Simulation summary

| Crystal | Space group | Case | Functional | Remark | Result | experiment |
|---|---|---|---|---|---|---|
| γ-CuI | F-43m | - | GGA-PBEsol | doubtful | mean clamped-ion dielectric constant 6.650; long-wavelength refractive index n∞ averaged over polarisation directions 2.579 | electronic permittivity = 5.5 (zincblende), refractive index = 2.32 (at 632 nm) |
| In3PAsSb | Cm | (010) surface, 4.4 Å film | LDA | doubtful: it includes the strain energy of another functional's geometry | surface energy σ 0.5 J/m² | - |
| TiCd(100) surface | P4/nmm | 10.0 Å thick layer | GGA-PBE | - | computed VBM–CBM gap 0.0 eV | - |
| rutile-type ZrO2 | - | Bi dopant on a Zr site, 1 out of 8 | r²SCAN | doubtful | M_tot per cell 0.500 Bohr magnetons; largest on-site spin moment 0.065 Bohr magnetons | - |
| pyrite-type NiAs2 | - | - | PW91 | - | computed VBM–CBM gap 0.0 eV | NiAs2 (β, rammelsbergite, marcasite type, Pnnm): band gap = 0.05 eV (ceramic, thermal gap, approximate, from data at 400-500 K, resistivity vs temperature) |
| Co2GeSi | P21 | (001) surface, 9.1 Å film | GGA-PBE | - | work function φ 4.5 eV | - |
| W2Mo(001) surface | I4/mmm | 14.2 Å thick layer | WC | doubtful: it includes the strain energy of another functional's geometry | surface energy σ 4.4 J/m² | - |
| ScGe | Cmcm | (010) surface, 15.2 Å film | GGA-PBE | - | mean nearest-neighbour distance 2.732 Å; slab thickness between the outermost nuclei 12.62 Å; minimum distance between any two atoms 2.628 Å | - |
| Li3Bi(0001) surface | P63/mmc | 8.5 Å thick layer | PET-MAD-S 1.6 (machine-learned potential) | - | surface energy σ 0.4 J/m² | - |
| Ni2Ge | P63/mmc | (11-20) surface, 7.9 Å film | LDA | - | mean density of states in a window of roughly ±0.2 eV centred on EF 0.670 states/eV per atom | - |
| BeIBr | Ima2 | - | PBE+D3(BJ) | - | crystallographic density Dx 3.935 g/cc; mean nearest-neighbour distance 2.265 Å; lattice parameter along the a axis 5.721 Å; b lattice parameter 5.878 Å; c lattice constant 10.83 Å; average bond length from Br to its 2 closest atoms 2.192 Å | - |
| CrGeTe2(100) surface | Pnnm | 13.6 Å thick layer | LDA | - | mean density of states in a window of roughly ±0.2 eV centred on EF 0.281 states/eV per atom; degree of spin polarisation around EF 99.33 %; largest on-site spin moment 3.807 Bohr magnetons | - |
| LiGaSe2(11-20) surface | R3m | 4.1 Å thick layer | optB88-vdW | - | computed lowest direct bandgap 2.685 eV | bulk LiGaSe2 (Pna21): band gap = 3.34 eV (single crystal, 298 K) |
| ordered Si0.5Ge0.5O2 | Cmmm | neutral Ge monovacancy, in-plane biaxial strain of -2.25%, (001)-oriented ({001} in the tetragonal setting), supercell size 24 atoms | GGA-PBEsol | doubtful: the moment doesn't fit the electron count, so bands are partly filled on this k-mesh | M_tot per cell 3.095 Bohr magnetons; largest on-site spin moment 0.563 Bohr magnetons | - |
| LaSb2(110) surface | Cmce | 6.6 Å thick layer | WC | - | work function φ 3.6 eV | - |
| ScAlO3 perovskite | Pnma | (001) surface, 9.9 Å film | r²SCAN | doubtful: it includes the strain energy of another functional's geometry | surface energy σ 2.0 J/m² | - |